Simulation summary

We ran DFT-PBEsol on VMnIr2 [P4/mmm] (remark: doubtful) and found that its elastic tensor component C$_{12}$ is 197.5 GPa, its elastic tensor component C$_{13}$ is 220.5 GPa, its elastic tensor component C$_{33}$ is 453.7 GPa, its elastic tensor component C$_{44}$ is 212.7 GPa, its largest local spin magnetic moment μ$_{spin}$ is 2.076 μ_B and its Voigt-Reuss-Hill Poisson ratio ν$_{VRH}$ is 0.252. We ran LAK on Ga4AlAs3Sb2 [Imm2] (at 2 GPa) and found that its directionally averaged hole effective mass (harmonic mean) is 0.164 m_0. We ran optB88-vdW on BaCaPH [P63mc] and found that its elastic tensor component C$_{33}$ is 32.53 GPa, its elastic tensor component C$_{44}$ is 24.15 GPa, its Voigt-Reuss-Hill Poisson ratio ν$_{VRH}$ is 0.296, its polycrystalline longitudinal elastic wave velocity v$_l$ is 4.174 km s⁻¹, its aggregate shear-wave velocity V$_S$ is 2.248 km s⁻¹ and its θ$_D$ from elastic constants is 249.4 K. We ran r²SCAN+rVV10 on MnRu$_5$Sn$_6$ [C2/m] and found that its ΔH$_f$ is -0.11 eV per atom. When B2PSb [R3m] is calculated with DD-r²SCANH, the calculated bandgap is 0.90 eV. We ran PET-OMat-S (machine-learned potential) on NaLiSnF$_6$ [P312] and found that its bulk modulus B$_0$ is 48 GPa. When Ca$_2$PtAu [Amm2] is calculated with CHGNet 0.3.0 (machine-learned potential), the V/N is 24.6 A^3/atom. We ran PET-OMat-S (machine-learned potential) on AgHgInTe$_3$ [Cc] and found that its aggregate shear-wave velocity V$_S$ is 1.450 km s⁻¹ and its θ$_D$ from elastic constants is 146.8 K. When Sc$_2$YAlN$_4$ [P4mm] is calculated with DFT-r2SCAN, the directionally averaged hole effective mass (harmonic mean) is 0.433 m_0. When BaVCoP$_2$ [I-4m2] is calculated with DFT-r2SCAN, the net magnetization is 0.46 μB/atom. We ran HSE12 on simple cubic barium bismuthate and found that its calculated bandgap is 0.00 eV. We ran DFT-r2SCAN on SbGaO$_3$ [Pnma] (lattice parameters set to SbInO$_3$ values) and found that its threshold energy for strong absorption (10 per micrometer) is 3.092 eV, its R at 589 nm is 18.86 %, its refractive index at a wavelength of 589 nm is 2.535, its optical extinction coefficient at a wavelength of 589 nm is 0.000, its refractive index at a wavelength of 193 nm is 2.296 and its optical extinction coefficient at a wavelength of 193 nm is 1.374. When Na$_2$AgPS$_4$ [I-4] is calculated with B1WC, the calculated E$_g$ (direct) is 3.008 eV. We ran DFT-r2SCAN on AgLi$_2$PSe$_4$ [I-42m] and found that its theoretical density is 4.198 g cm⁻³, its mean NN distance is 2.352 Å, its a-axis length is 5.897 Å and its ⟨d⟩ from the Li site to its 4 NNs is 2.505 Å. When CuAuIn3 [P2/m] is calculated with DFT-PBEsol, the V/N is 20.8 A^3/atom. When Na$_3$Mn$_2$BiO$_6$ [C2] ((001) biaxial strain, ε = +2.25%) is calculated with PBEsol+SOC, the net magnetization is 0.00 μB/atom.